Simulation summary

crystal	space group	case	method	remark	result
monoclinic hafnium oxide	-	(W_Hf–Ca_Hf) defect complex, charge +1, spin 1/2, about C1 symmetry, nucleus: O with 3 Hf at 2.04 to 2.19 Å, 2.8 Å from the atom with the most spin	r2SCAN on HSE06 geometries	this charge is never the stable one	spin density integrated over the atom's Voronoi cell 0.054 electrons
hexagonal lanthanum oxide	P-3m1, #164	(Zr_La–Y_La) defect complex, charge 0, spin 1/2, about Cs symmetry, nucleus: La with 7 O at 2.39 to 2.79 Å, 3.5 Å from the atom with the most spin, mean of 2 alike	DD-PBE0 on HSE06 geometries	this charge is never the stable one	spin density integrated over the atom's Voronoi cell 0.070 electrons
4H-silicon carbide	-	(Ti_Si–O_C) defect complex, 4H polytype, charge +1, spin 1/2, on the hexagonal site of C and the quasi-cubic site of Si, about Cs symmetry, nucleus: C with 3 Si at 1.85 to 1.86 Å and 1 Ti at 2.14 Å, 2.14 Å from the atom with the most spin	r2SCAN on HSE06 geometries	-	spin density integrated over the atom's Voronoi cell 0.014 electrons
silicon-I	-	(H_i–Se_Si) defect complex, charge 0, spin 1/2, about C3v symmetry, nucleus: Si with 4 Si at 2.35 to 2.36 Å, 3.86 Å from the atom with the most spin, mean of 3 alike	PBEsol on HSE06 geometries	the cell is far too small for this state	spin density integrated over the atom's Voronoi cell 0.009 electrons
monoclinic zirconia	-	(F_O–Al_Zr) defect complex, charge +1, spin 1/2, on the O site with 3 Zr at a mean 2.09 Å, about C1 symmetry, nucleus: F with 2 Zr at 2.22 to 2.23 Å and 1 Al at 2.38 Å, part of the defect, 2.64 Å from the atom with the most spin	HSE06 hybrid DFT	a lower, rearranged state exists	spin density integrated over the atom's Voronoi cell 0.002 electrons; p-orbital spin population in the atom's PAW sphere 0.003 electrons